Task: estimate the r2SCAN result for orthorhombic ErRh3Si2(110) surface (space group #74) (top layer a half-occupied layer of Si, then Rh).
Answer: workfunction 4.72 eV

In the lab, TiSi2 (Fddd) shows a work function of 4 eV.
Task: estimate the r2SCAN result for hexagonal C40 TiSi2(10-11) surface (top layer 2 Si, then Si).
Answer: workfunction 4.94 eV

Q: What does r2SCAN+rVV10 give for the (10-1) surface of Y3PTe2 (space group C2/m) (ending in Y over YPTe2)?
A: The workfunction is 3.01 eV.

Task: estimate the r2SCAN result for monoclinic HfPdGe(100) surface (space group #11) (top layer Hf, then Pd).
Answer: workfunction 3.52 eV

Task: estimate the r2SCAN result for the (100) surface of Y2NiIr4Si3 (space group P-4m2) (ending in YIr2Si2 over YNiIr2Si).
Answer: workfunction 4.29 eV

Q: What does r2SCAN give for tetragonal Gd5Au2Sb(001) surface (space group #140) (top layer 2 Gd, then GdAu2)?
A: The workfunction is 3.05 eV.

Task: estimate the r2SCAN result for tetragonal Ca2FeNi3Ge4(001) surface (space group #115) (top layer Ca, then Ge).
Answer: workfunction 2.61 eV

Q: What does r2SCAN+rVV10 give for monoclinic Ba12RhPt5(001) surface (space group #12) (top layer 3 Ba, then RhPt2)?
A: The workfunction is 2.40 eV.

Task: estimate the r2SCAN result for the (110) surface of SrCu9Sn4 (space group I4/mcm) (ending in Sr over Sn).
Answer: workfunction 2.58 eV

Task: estimate the r2SCAN result for orthorhombic Ca2Pt2Ag(011) surface (space group #71) (top layer Ag, then Pt).
Answer: workfunction 4.01 eV

Task: estimate the r2SCAN result for orthorhombic Sc2GaGe(100) surface (space group #38) (top layer ScGe, then ScGa).
Answer: workfunction 3.84 eV

Task: estimate the r2SCAN result for eta-MgZn2(10-11) surface (top layer a half-occupied layer of Mg, then MgZn).
Answer: workfunction 4.02 eV

Q: What does r2SCAN give for Chevrel-phase Mo3Te4(01-12) surface (top layer Te, then a half-occupied layer of Te and Mo)?
A: The workfunction is 5.22 eV.

Task: estimate the r2SCAN+rVV10 result for rhombohedral Zr2Te3(2-1-13) surface (space group #148) (top layer Te (out of Zr3Te2), then Zr).
Answer: workfunction 4.51 eV

Task: estimate the r2SCAN result for Chevrel-phase SmMo6S8(01-12) surface (top layer a half-occupied layer of S, then Mo).
Answer: workfunction 5.13 eV

Task: estimate the r2SCAN result for tetragonal Y2IrAgC(100) surface (space group #123) (top layer YIrC, then YAg).
Answer: workfunction 3.34 eV

Task: estimate the r2SCAN result for hexagonal Ba3Ga2Al3(0001) surface (space group #194) (top layer a half-occupied layer of Ba, then Ga).
Answer: workfunction 2.33 eV

Q: What does r2SCAN give for Ta3AlC2 MAX phase(10-10) surface (top layer a half-occupied layer of TaAl, then TaC)?
A: The workfunction is 4.40 eV.

Q: What does r2SCAN give for orthorhombic Sc2RhCuGa4(102) surface (space group #38) (top layer Sc, then 2 Ga)?
A: The workfunction is 3.86 eV.

Q: What does r2SCAN give for rhombohedral Ca2Ni7(0001) surface (space group #166) (top layer Ni, then Ca)?
A: The workfunction is 3.29 eV.

Task: estimate the r2SCAN result for cubic Mn2VAl(110) surface (space group #225) (top layer Mn2VAl, then Mn2VAl).
Answer: workfunction 4.50 eV

Task: estimate the r2SCAN result for hexagonal perovskite Ba3MgIr2O9(0001) surface (top layer Mg, then BaO3).
Answer: workfunction 2.55 eV

Q: What does r2SCAN give for phi-AgIn2(110) surface (space group #140) (top layer a half-occupied layer of In, then In)?
A: The workfunction is 4.05 eV.

Q: What does r2SCAN give for rhombohedral Sc4RuCu2Ga(0001) surface (space group #166) (top layer a half-occupied layer of Ga, then Sc)?
A: The workfunction is 3.83 eV.

Task: estimate the r2SCAN result for hexagonal Ni7B3(10-10) surface (space group #186) (top layer Ni, then 2 Ni).
Answer: workfunction 4.88 eV

Q: What does r2SCAN give for L12 TiZn3(100) surface (space group #221) (top layer TiZn, then 2 Zn)?
A: The workfunction is 4.07 eV.

Q: What does r2SCAN give for cubic V3Co20B6(110) surface (space group #225) (top layer V3Co6B2, then Co)?
A: The workfunction is 4.47 eV.

Q: What does r2SCAN give for cubic Laves phase GdAl2(100) surface (top layer Gd, then 2 Al)?
A: The workfunction is 2.64 eV.

Task: estimate the r2SCAN result for the (101) surface of BaAuSn3 (space group I4mm) (ending in half a plane of Ba over Sn and Au).
Answer: workfunction 2.82 eV

Q: What does r2SCAN give for delafossite AgNiO2(10-11) surface (space group #166) (top layer Ag, then O)?
A: The workfunction is 4.77 eV.

Q: What does r2SCAN give for the (001) surface of Dy2CuGe6 (space group Amm2) (ending in 2 Ge over 2 Ge and Cu)?
A: The workfunction is 4.41 eV.

Q: What does r2SCAN give for tetragonal ordered W0.75Mo0.25(110) surface (space group #123) (top layer WMo, then 2 W)?
A: The workfunction is 3.96 eV.